Formula & Space group & System & Functional & Volume [Å³ per atom] \\
\hline
ordered Cs0.5Rb0.5VN2 & #216 & - & hybrid DFT (HSE06) & 17 \\
Cs3K2AgSb2 & #166 & biaxially strained by -1.5% in the (0001) plane & OFR2 & 39 \\
Mg3Pd2Cu & #123 & - & DFT-PBEsol & 15 \\
Pd2Cl5F3 & #8 & - & DFT-PBEsol & 19 \\